r2SCAN gives Ni3Pt6InSn2Sb6 [Cmcm] a total magnetic moment per atom of 0.00 μB/atom.
r2SCAN predicts that Hf4ZnC3Te [P21/m] has a total magnetic moment per atom of 0.00 μB/atom.
r²SCAN+rVV10 predicts that CsMgScSe2S [P2/m] has a total magnetic moment per atom of 0.00 μB/atom.
r²SCAN+rVV10 gives Li4Sn [I4/m] a total magnetic moment per atom of 0.00 μB/atom.